Simulation summary

Crystal & Symmetry & Case & experiment & Method & Remark & top zone-centre optical mode [1/cm] \\
\hline
hexagonal close-packed zirconium & - & - & - & PET-OMat-S (machine-learned potential) & without LO-TO splitting & 138 \\
cubic cesium hexabromostannate(IV) & #225 & - & highest zone-centre phonon 222 cm⁻¹ (298 K, nu3 (t1u) mode) & r²SCAN & without LO-TO splitting & 207 \\
In3Ga2P5 & R3m & - & - & GFN1-xTB (tight binding) & without LO-TO splitting & 373 \\
tetragonal gold thallium telluride (AuTlTe2) & #119 & - & - & PBEsol+D4 & without LO-TO splitting & 144 \\
breithauptite (nickel monoantimonide) & #194 & ε_[0001] = -2%, uniaxial & - & DFT-LDA & without LO-TO splitting & 289 \\
LuAgS2 & I41/amd & -0.8% biaxial strain in the (100) plane & - & GGA-PBEsol & without LO-TO splitting & 309 \\
hcp rhenium & #194 & - & - & GGA-PBE & without LO-TO splitting & 115 \\
tetragonal thorium iridium silicide (ThIr2Si2) & #129 & -1.5% equibiaxial strain in (001) & - & r²SCAN & without LO-TO splitting & 432 \\